DFT results

1. BiScO3 [#156]: DFT-PBEsol formation energy -2.29 eV per atom
2. Li2NCl [#187]: DFT (LDA) theoretical band gap 0.00 eV
3. TiSi3O8 [#122], I-4 configuration: r2SCAN+D3(BJ)-ATM energy relative to the P-4m2 order -15.59 meV/atom
4. YGaAlN3 [Cm]: revPBE (remark: doubtful: it includes the strain energy of another functional's geometry) energy relative to the Cc order 4.704 meV/atom
5. CdSnS2 [R3m], -1.5% uniaxial strain along [1-100]: PBE+D3(BJ) mean electron effective mass 0.52 electron masses
6. CaCu5-type LaNi5: DFT-PBEsol net magnetic moment 0.13 μB per atom
7. In10GaPb [#5]: AM05 formation energy 0.02 eV per atom
8. CaHgI3 [#161]: PET-MAD-S 1.6 (machine-learned potential) lowest optical phonon at the zone centre (negative if imaginary) -52.62 cm⁻¹
9. MoW3Se6Te2, isolated sheet, +2% in-plane uniaxial strain perpendicular to the shortest lattice vector, other dimensions fixed: DFT-PBEsol mean distance to the nearest neighbour 2.553 Å, height between the outermost atoms 3.540 Å, shortest distance from W to its first shell of neighbours 2.520 Å, longest distance from W to its first shell of neighbours 2.724 Å
10. SiO2 [Fd-3m], +2% biaxial strain in the (110) plane, other dimensions held: DFT-PBE mean distance to the nearest neighbour 1.636 Å, shortest distance from Si to its first shell of neighbours 1.633 Å, longest distance from Si to its first shell of neighbours 1.641 Å
11. InAl3Sb4 [#38], uniaxial [001] strain of +2%: DFT-PBE longest distance from Sb to its first shell of neighbours 2.837 Å, mean transverse strain -0.624 %
12. RuAsSb [#31]: rev-vdW-DF2 shear modulus (Hill average) 87.16 GPa, Young's modulus (Hill average) 212.9 GPa, Poisson's ratio (Hill average) 0.221, longitudinal speed of sound in a polycrystal 5.411 km/s, transverse speed of sound in a polycrystal 3.237 km/s, elastic Debye temperature 394.1 K
13. HfZrPdPtSi2 [#26], biaxially strained by -0.8% in the (010) plane: CHGNet 0.3.0 (machine-learned potential) energy relative to the unstrained cell 0.500 meV/atom, mean in-plane stress, positive in tension -0.631 GPa
14. Au2Cu [#164], biaxially strained by -0.75% in the (0001) plane: DFT-PBE volume 16.1 Å³ per atom
15. CdHgS2 [#115], biaxially strained by -2.25% in the (001) plane: DFT-PBE volume 26.1 Å³ per atom
16. HfTaTi2Si4 [#47]: DFT-PBE density of states within about 0.2 eV of the Fermi level 0.556 states/eV per atom